Computed values

According to r2SCAN, L12 YPd<sub>3</sub> (Pm-3m, cubic) has a Fermi velocity of 7.14 10⁵ m/s.
At the r2SCAN level, Sc<sub>2</sub>Ni<sub>2</sub>Sn (P4/mbm, tetragonal) shows a Fermi velocity of 4.18 10⁵ m/s.
At the r2SCAN level, Lu<sub>5</sub>Pt<sub>3</sub> (P6<sub>3</sub>/mcm, hexagonal) shows a Fermi velocity of 2.91 10⁵ m/s.
At the r2SCAN level, D022 NbPd<sub>3</sub> shows a Fermi velocity of 5.12 10⁵ m/s.
According to r2SCAN, LuNiSi<sub>2</sub>P (Cmmm, orthorhombic) has a Fermi velocity of 8.77 10⁵ m/s.
According to r2SCAN, U<sub>2</sub>Os<sub>3</sub>Ga (P6<sub>3</sub>/mmc, hexagonal) has a Fermi velocity of 2.15 10⁵ m/s.
According to r2SCAN, ScZr3Cd4 (I4/mmm) has a Fermi velocity of 2.63 10⁵ m/s.
According to r2SCAN, B2 ScCd has a Fermi velocity of 4.51 10⁵ m/s.